Q: What does B3LYP give for AuScO₂ (space group No. 166)?
A: The K_0 is 139 GPa.

Q: What does PET-OMat-S (machine-learned potential) give for NpSbS (space group No. 129)?
A: The K_0 is 64 GPa.

Q: What does PET-OMat-S (machine-learned potential) give for Ta₄ZrFe₅ (space group No. 123) (6 GPa)?
A: The K_0 is 216 GPa.

Task: estimate the PET-OMat-S (machine-learned potential) result for RhMn₃Ag₂ (space group No. 6) (remark: doubtful).
Answer: K_0 93 GPa